Relaxed structures from a DFT study of ZrC (Fm-3m); in shear on (001) along [110]

They can include metastable forms, forms that only their symmetry keeps from distorting, and reference structures, such as a clean host or a free molecule. Many lattices were held, and may come from another functional.

The crystal (ZrC), relaxed in r2SCAN with its shear strain held at 1.4% and its other strains free:
{"group": "C2/m", "cell": {"a": 5.733, "b": 3.332, "c": 3.331, "beta": 124.72}, "sites": [["C", "2d", 0, 0.5, 0.5], ["Zr", "2a", 0, 0, 0]]}

The crystal (ZrC), relaxed in r2SCAN with its shear strain held at 3.5% and its other strains free:
{"group": "C2/m", "cell": {"a": 5.677, "b": 3.334, "c": 3.329, "beta": 123.87}, "sites": [["C", "2d", 0, 0.5, 0.5], ["Zr", "2a", 0, 0, 0]]}

The crystal (ZrC), relaxed in r2SCAN with its shear strain held at 7% and its other strains free:
{"group": "C2/m", "cell": {"a": 5.585, "b": 3.339, "c": 3.32, "beta": 122.37}, "sites": [["C", "2d", 0, 0.5, 0.5], ["Zr", "2a", 0, 0, 0]]}

The crystal (ZrC), relaxed in r2SCAN with its shear strain held at 10.5% and its other strains free:
{"group": "C2/m", "cell": {"a": 5.499, "b": 3.347, "c": 3.305, "beta": 120.74}, "sites": [["C", "2d", 0, 0.5, 0.5], ["Zr", "2a", 0, 0, 0]]}

The crystal (ZrC), relaxed in r2SCAN with its shear strain held at 14% and its other strains free:
{"group": "C2/m", "cell": {"a": 5.418, "b": 3.357, "c": 3.285, "beta": 118.99}, "sites": [["C", "2d", 0, 0.5, 0.5], ["Zr", "2a", 0, 0, 0]]}

The crystal (ZrC), relaxed in r2SCAN with its shear strain held at 17.5% and its other strains free:
{"group": "C2/m", "cell": {"a": 5.345, "b": 3.369, "c": 3.26, "beta": 117.11}, "sites": [["C", "2d", 0, 0.5, 0.5], ["Zr", "2a", 0, 0, 0]]}

The crystal (ZrC), relaxed in r2SCAN with its shear strain held at 21% and its other strains free:
{"group": "C2/m", "cell": {"a": 5.288, "b": 3.379, "c": 3.233, "beta": 115.11}, "sites": [["C", "2d", 0, 0.5, 0.5], ["Zr", "2a", 0, 0, 0]]}

The crystal (ZrC), relaxed in r2SCAN with its shear strain held at 28% and its other strains free:
{"group": "C2/m", "cell": {"a": 5.221, "b": 3.391, "c": 3.18, "beta": 110.88}, "sites": [["C", "2d", 0, 0.5, 0.5], ["Zr", "2a", 0, 0, 0]]}

The crystal (ZrC), relaxed in r2SCAN with its shear strain held at 31.5% and its other strains free:
{"group": "C2/m", "cell": {"a": 5.208, "b": 3.393, "c": 3.16, "beta": 108.78}, "sites": [["C", "2d", 0, 0.5, 0.5], ["Zr", "2a", 0, 0, 0]]}

The crystal (ZrC), relaxed in r2SCAN with its shear strain held at 24.5% and its other strains free:
{"group": "C2/m", "cell": {"a": 5.248, "b": 3.386, "c": 3.205, "beta": 113.0}, "sites": [["C", "2d", 0, 0.5, 0.5], ["Zr", "2a", 0, 0, 0]]}

The crystal (ZrC), relaxed in PBEsol with its shear strain held at 1.4% and its other strains free:
{"group": "C2/m", "cell": {"a": 5.683, "b": 3.303, "c": 3.302, "beta": 124.72}, "sites": [["C", "2d", 0, 0.5, 0.5], ["Zr", "2a", 0, 0, 0]]}

The crystal (ZrC), relaxed in PBEsol with its shear strain held at 3.5% and its other strains free:
{"group": "C2/m", "cell": {"a": 5.627, "b": 3.305, "c": 3.3, "beta": 123.88}, "sites": [["C", "2d", 0, 0.5, 0.5], ["Zr", "2a", 0, 0, 0]]}

The crystal (ZrC), relaxed in PBEsol with its shear strain held at 7% and its other strains free:
{"group": "C2/m", "cell": {"a": 5.536, "b": 3.31, "c": 3.291, "beta": 122.38}, "sites": [["C", "2d", 0, 0.5, 0.5], ["Zr", "2a", 0, 0, 0]]}

The crystal (ZrC), relaxed in PBEsol with its shear strain held at 10.5% and its other strains free:
{"group": "C2/m", "cell": {"a": 5.449, "b": 3.319, "c": 3.278, "beta": 120.77}, "sites": [["C", "2d", 0, 0.5, 0.5], ["Zr", "2a", 0, 0, 0]]}

The crystal (ZrC), relaxed in PBEsol with its shear strain held at 14% and its other strains free:
{"group": "C2/m", "cell": {"a": 5.366, "b": 3.331, "c": 3.259, "beta": 119.05}, "sites": [["C", "2d", 0, 0.5, 0.5], ["Zr", "2a", 0, 0, 0]]}

The crystal (ZrC), relaxed in PBEsol with its shear strain held at 17.5% and its other strains free:
{"group": "C2/m", "cell": {"a": 5.289, "b": 3.345, "c": 3.236, "beta": 117.21}, "sites": [["C", "2d", 0, 0.5, 0.5], ["Zr", "2a", 0, 0, 0]]}

The crystal (ZrC), relaxed in PBEsol with its shear strain held at 21% and its other strains free:
{"group": "C2/m", "cell": {"a": 5.225, "b": 3.358, "c": 3.21, "beta": 115.25}, "sites": [["C", "2d", 0, 0.5, 0.5], ["Zr", "2a", 0, 0, 0]]}

The crystal (ZrC), relaxed in PBEsol with its shear strain held at 24.5% and its other strains free:
{"group": "C2/m", "cell": {"a": 5.173, "b": 3.371, "c": 3.183, "beta": 113.21}, "sites": [["C", "2d", 0, 0.5, 0.5], ["Zr", "2a", 0, 0, 0]]}

The crystal (ZrC), relaxed in PBEsol with its shear strain held at 31.5% and its other strains free:
{"group": "C2/m", "cell": {"a": 5.098, "b": 3.39, "c": 3.136, "beta": 109.06}, "sites": [["C", "2d", 0, 0.5, 0.5], ["Zr", "2a", 0, 0, 0]]}

The crystal (ZrC), relaxed in PBEsol with its shear strain held at 28% and its other strains free:
{"group": "C2/m", "cell": {"a": 5.131, "b": 3.381, "c": 3.158, "beta": 111.13}, "sites": [["C", "2d", 0, 0.5, 0.5], ["Zr", "2a", 0, 0, 0]]}

The crystal (ZrC), relaxed in RPBE with its shear strain held at 1.4% and its other strains free:
{"group": "C2/m", "cell": {"a": 5.759, "b": 3.347, "c": 3.347, "beta": 124.72}, "sites": [["C", "2d", 0, 0.5, 0.5], ["Zr", "2a", 0, 0, 0]]}

The crystal (ZrC), relaxed in RPBE with its shear strain held at 3.5% and its other strains free:
{"group": "C2/m", "cell": {"a": 5.703, "b": 3.349, "c": 3.344, "beta": 123.87}, "sites": [["C", "2d", 0, 0.5, 0.5], ["Zr", "2a", 0, 0, 0]]}

The crystal (ZrC), relaxed in RPBE with its shear strain held at 7% and its other strains free:
{"group": "C2/m", "cell": {"a": 5.611, "b": 3.354, "c": 3.335, "beta": 122.37}, "sites": [["C", "2d", 0, 0.5, 0.5], ["Zr", "2a", 0, 0, 0]]}

The crystal (ZrC), relaxed in RPBE with its shear strain held at 10.5% and its other strains free:
{"group": "C2/m", "cell": {"a": 5.525, "b": 3.362, "c": 3.321, "beta": 120.74}, "sites": [["C", "2d", 0, 0.5, 0.5], ["Zr", "2a", 0, 0, 0]]}

The crystal (ZrC), relaxed in RPBE with its shear strain held at 14% and its other strains free:
{"group": "C2/m", "cell": {"a": 5.444, "b": 3.373, "c": 3.302, "beta": 119.0}, "sites": [["C", "2d", 0, 0.5, 0.5], ["Zr", "2a", 0, 0, 0]]}

The crystal (ZrC), relaxed in RPBE with its shear strain held at 17.5% and its other strains free:
{"group": "C2/m", "cell": {"a": 5.373, "b": 3.385, "c": 3.278, "beta": 117.12}, "sites": [["C", "2d", 0, 0.5, 0.5], ["Zr", "2a", 0, 0, 0]]}

The crystal (ZrC), relaxed in RPBE with its shear strain held at 21% and its other strains free:
{"group": "C2/m", "cell": {"a": 5.315, "b": 3.396, "c": 3.25, "beta": 115.11}, "sites": [["C", "2d", 0, 0.5, 0.5], ["Zr", "2a", 0, 0, 0]]}

The crystal (ZrC), relaxed in RPBE with its shear strain held at 28% and its other strains free:
{"group": "C2/m", "cell": {"a": 5.25, "b": 3.408, "c": 3.2, "beta": 110.92}, "sites": [["C", "2d", 0, 0.5, 0.5], ["Zr", "2a", 0, 0, 0]]}

The crystal (ZrC), relaxed in RPBE with its shear strain held at 31.5% and its other strains free:
{"group": "C2/m", "cell": {"a": 5.238, "b": 3.41, "c": 3.181, "beta": 108.82}, "sites": [["C", "2d", 0, 0.5, 0.5], ["Zr", "2a", 0, 0, 0]]}

The crystal (ZrC), relaxed in RPBE with its shear strain held at 24.5% and its other strains free:
{"group": "C2/m", "cell": {"a": 5.276, "b": 3.403, "c": 3.224, "beta": 113.03}, "sites": [["C", "2d", 0, 0.5, 0.5], ["Zr", "2a", 0, 0, 0]]}
